DFT results

1. MgLi2SnSSe3 (Cm): DFT (r2SCAN) volume 24.6 Å³/atom